According to MS0, a neutral platinum-site vacancy (V_Pt) (site 2 of 3) in Pt5W (Cmmm) (simulation box of 36 atoms) has a density of states within about 0.4 eV of the Fermi energy of 0.832 states/eV per atom.

At the vdW-DF2 level, a gold-on-aluminum substitution (Au_Al) (site 1 of 2) in D022 Al3Ti (I4/mmm) (1 of 27 replaced) shows a density of states within about 0.4 eV of the Fermi energy of 0.545 states/eV per atom.

According to HSE06, Cu8La4As5P (C2) (remark: doubtful: the cells may differ in a second way, such as a distortion that only some of them made, so their differences needn't come from the stated change) has a density of states within about 0.4 eV of the Fermi energy of 0.330 states/eV per atom.

According to r2SCAN, a neutral native lanthanum interstitial (La_i) in Al2Pt3La (Cmcm) (simulation box of 24 atoms) has a density of states within about 0.4 eV of the Fermi energy of 0.423 states/eV per atom.

At the r2SCAN level, Y2Cu2Te (P-6m2) shows a density of states within about 0.4 eV of the Fermi energy of 0.614 states/eV per atom.

According to OFR2, a tantalum-on-titanium substitution (Ta_Ti) (next to 12 Ti) in ZnTi4 (I4/mmm) (1 of 20 replaced) has a density of states within about 0.4 eV of the Fermi energy of 1.206 states/eV per atom.

At the r2SCAN level, CuCoLa2C (P4/mmm) shows a density of states within about 0.4 eV of the Fermi energy of 0.554 states/eV per atom.

According to r2SCAN, InNiLa (P31m) has a density of states within about 0.4 eV of the Fermi energy of 0.692 states/eV per atom.

At the r2SCAN level, a neutral tin-site vacancy (V_Sn) (next to 2 S and 4 Te) in SnHfS2Te2 (Cm) (simulation box of 36 atoms) (remark: doubtful: the average over energy may be far from the value at the Fermi level itself, and can even change the other way) shows a density of states within about 0.4 eV of the Fermi energy of 0.213 states/eV per atom.

At the PBEsol level, an antimony-on-selenium substitution (Sb_Se) in Y2CSe (P63/mmc) (1 of 8 replaced) shows a density of states within about 0.4 eV of the Fermi energy of 0.189 states/eV per atom.

According to HISS, a tellurium-on-arsenic substitution (Te_As) (next to 3 B and 1 In) in InB5P3As3 (Cm) (1 of 9 replaced) has a density of states within about 0.4 eV of the Fermi energy of 0.142 states/eV per atom.

According to r²SCAN+rVV10+SOC, a copper-on-nickel substitution (Cu_Ni) in AlNi (I41/amd) (1 of 18 replaced) has a density of states within about 0.4 eV of the Fermi energy of 0.245 states/eV per atom.